First-principles data

crystal, symmetry, system, functional, remark, highest phonon wavenumber at q = 0 (without LO–TO splitting) [cm^-1], lab value
Ca3SrNb2O9, P-3m1, -, r²SCAN, without LO-TO splitting, 886, -
CSiSn6, #156, "biaxial ε∥ = +0.75%, (0001) plane", r²SCAN, without LO-TO splitting, 531, -
silicon tetrafluoride (SiF4), #217, external pressure of 6 GPa, DFT-LDA, without LO-TO splitting, 949, -
VFeRhPt, Pmmm, +0.5% uniaxial strain along [001], PET-OMat-S (machine-learned potential), without LO-TO splitting, 223, -
Mg3ZnSe4, R-3m, at 5 GPa, GGA-PBEsol, without LO-TO splitting, 349, -
LuOsSi3, #107, -, optPBE-vdW, without LO-TO splitting, 422, -
In4Sb2S3, P-3m1, -, r2SCAN+D3(BJ), without LO-TO splitting, 271, -
CuLaY, #63, -, WC, without LO-TO splitting, 166, -
rutile tin dioxide, #136, "biaxial ε∥ = +1.5%, (100) plane", PET-MAD-S 1.6 (machine-learned potential), without LO-TO splitting, 747, "unstrained SnO2 (rutile, P42/mnm): highest zone-centre phonon = 777 cm⁻¹ (single crystal, B2g mode)"
AlF6Y, #225, "biaxial ε∥ = -3%, (001) plane", GGA-PBEsol, without LO-TO splitting, 722, -
aluminum phosphate (AlPO4), #4, "biaxial ε∥ = -2.4%, (001) plane", r²SCAN, without LO-TO splitting, 1265, -
S2Sc2Se, #166, -, vdW-DF-cx, without LO-TO splitting, 352, -
CuN2P, #122, +2.4% uniaxial strain parallel to [001], r²SCAN, without LO-TO splitting, 1010, -
As3GaIn6Sb4, #8, -, r²SCAN, without LO-TO splitting, 228, -
Cu4PtTi, #216, -, HSE, without LO-TO splitting, 374, -
Ca2S3Sr, #164, -, r²SCAN, without LO-TO splitting, 312, -